DFT results

Crystal  Symmetry  Case  Functional  Remark  Result
RbAg3O2  P-3m1  -  HSE06@PBE  -  calculated smallest direct gap 2.546 eV
monoclinic MoW3Se4Te3S  #6  -  PET-MAD-S 1.6+D3(BJ) (machine-learned potential)  -  volume 22 Å³ per atom
ordered WTe0.75S1.25  -  two-dimensional crystal, biaxially strained in plane by -0.75%  PET-OMat-S (machine-learned potential)  -  energy relative to the unstrained cell 1.380 meV/atom; mean in-plane stress, positive in tension -0.901 N/m
tetragonal ordered Na0.5Li0.5Cl  #123  -1.5% (001) biaxial strain  PBEsol  -  calculated smallest direct gap 5.317 eV
monoclinic ordered Sb2S0.5Te2.5  #6  -3% [001] uniaxial strain  PBE+D3(BJ)  -  volume 30 Å³ per atom
Al2Ti5C3 MAX phase  -  +1.5% (0001) biaxial strain  PET-MAD-S 1.6 (machine-learned potential)  -  volume 14 Å³ per atom
orthorhombic AlB5P6  #38  -  PBE+D3(BJ)  -  formation energy 0.2 eV per atom
orthorhombic VSrKO4  #62  -1.5% (100) biaxial strain  PBE  doubtful  mean electron effective mass 4.91 electron masses
trigonal CrWN2  #156  constrained to the WMoN2 lattice  LDA (VWN)  -  calculated band gap 0.0 eV
AlB3N4  P-6m2  -  GW (G0W0 from PBE)  -  calculated smallest direct gap 4.792 eV
tetragonal Al4P2AsSb  #111  -  MACE-MPA-0+D3(BJ) (machine-learned potential)  -  volume 23 Å³ per atom
orthorhombic MgCd3S2Se2  #35  -  r²SCAN  -  static dielectric constant 9
hexagonal Ag3Cl2Br  #187  -  MACE-MPA-0 (machine-learned potential)  -  lowest optical phonon at the zone centre (negative if imaginary) -33.12 cm⁻¹
rhombohedral AlCuTe2  #166  -  PBE  -  volume 23 Å³ per atom
monoclinic W4NbTaTi2  #10  +1.5% [100] uniaxial strain  PBE  -  density of states within about 0.2 eV of the Fermi level 1.123 states/eV per atom
NiAs-type BaO  -  -1% (0001) biaxial strain  PBE+SOC  -  volume 21 Å³ per atom